{"formula": "B2 CoFe", "sg": "Pm-3m", "case": "(110) surface, 8.0 Å film", "xc": "PBE", "magnetization M [Bohr magnetons per atom]": 2.27}
{"formula": "AlRbSiO4", "sg": "P63", "case": "V_Si⁰ center, 42-site supercell", "xc": "PBE", "net spin magnetic moment per cell [μB]": 4, "max. atomic spin moment m_s [μB]": 0.712}
{"formula": "3C-gallium phosphide", "case": "(110) facet, 9.6 Å thick film", "xc": "PBEsol", "CBM depth below vacuum [eV]": 4.46, "measured": "electron affinity = 3.45 eV (single crystal, (110) face, cleaved surface, approximate preliminary value, photoemission)"}
{"formula": "Ta2NbAsO10", "sg": "Amm2", "xc": "PBEsol", "remark": "doubtful: it includes the strain energy of another functional's geometry", "formation energy from the elements [eV atom⁻¹]": -2.31}
{"formula": "indium", "case": "(110)-oriented film, thickness of about 13 Å, with substitution of the outermost In by W", "xc": "PBEsol", "avg. NN distance r_NN [Å]": 2.848, "out-of-plane distance between the outermost atoms [Å]": 9.288, "distance from a substituent to the closest unsubstituted atom of the slab [Å]": 2.759}
{"formula": "HZO", "sg": "P21/m", "case": "V_Hf⁰ center, 24-site supercell", "xc": "PBEsol", "net spin magnetic moment per cell [μB]": 2}
{"formula": "Sn2GeSi", "sg": "R3m", "xc": "r²SCAN", "DOS near E_F (about ±0.2 eV) [states/eV per atom]": 0.154}
{"formula": "rock-salt sodium chloride", "sg": "Fm-3m", "case": "(001) facet, 5.6 Å thick film", "xc": "LDA", "CBM depth below vacuum [eV]": 1.38, "measured": "NaCl (rock salt, Fm-3m): electron affinity = 0.5 eV (single crystal, from lowering of Na work function at Na colloids in NaCl, photoconductivity versus photoemission threshold)"}
{"formula": "iridium disulfide", "sg": "Pnma", "case": "As_S center (site 4 of 4), substitution level 1/32", "xc": "r²SCAN", "remark": "doubtful: it includes the strain energy of another functional's geometry", "energy of substitution [eV]": 1.05}
{"formula": "tribarium silicate", "sg": "I4/mcm", "xc": "LDA", "remark": "doubtful: it includes the strain energy of another functional's geometry", "formation energy from the elements [eV atom⁻¹]": -3.21}
{"formula": "indium aluminum nitride (InAlN2)", "sg": "Cm", "case": "V_In⁰ center (site 3 of 3), 36-site supercell", "xc": "PBE", "net spin magnetic moment per cell [μB]": 3, "max. atomic spin moment m_s [μB]": 0.564}
{"formula": "silicon carbide", "sg": "P3m1", "case": "N_C center (site 4 of 5), 5% N doping", "xc": "PBEsol", "remark": "doubtful", "net spin magnetic moment per cell [μB]": 0.109, "max. atomic spin moment m_s [μB]": 0.005}
{"formula": "TiTa3Mo4", "sg": "Cmm2", "case": "Hf substituting for Mo (site 4 of 4), 6.25% Hf", "xc": "PBEsol", "a-axis length [Å]": 3.193, "b [Å]": 4.608, "c [Å]": 17.79, "mean dopant-site bond length (CN = 14) [Å]": 2.967, "ΔV_atom/V_atom [%]": 0.949}
{"formula": "half-Heusler titanium cobalt antimonide", "sg": "F-43m", "case": "Pb_Sb center, substitution level 1/8", "xc": "TPSS", "computed largest eigenvalue gap in the neighborhood of the Fermi level [eV]": 0.921, "computed energy gap between occupied and unoccupied states [eV]": 0.000}
{"formula": "indium gallium selenide (InGaSe2)", "sg": "Cm", "xc": "HSE06@PBE", "computed direct band gap [eV]": 1.157}
{"formula": "intermetallic LaAuAl3", "sg": "I4mm", "case": "In_Al center (4-fold site), substitution level 1/15", "xc": "SevenNet-0 (machine-learned potential)", "energy of substitution [eV]": 0.37}